Compound; Space group; Theory; DOS within ~0.4 eV of E_F [states/eV per atom]
HfZr4C2N3; I4mm; DFT (PBEsol); 0.264